Computed values

According to r2SCAN+rVV10, the etch step (*NH)(*O)2SiF + HF(g) + HF(g) → (*NH)(*O)SiF2 + *OH + HF(g) (HF breaking the Si-O back bond, with a second HF as the proton's relay; NH in place of one of the site's O neighbours) on hydroxylated (101) face of α-cristobalite (SiO2) bearing 4.9 Q³ silanols per nm² (1.63 nm² cell) (remark: so low a frequency is only rough) has a lower bound on the imaginary frequency of the transition state of 137 cm⁻¹.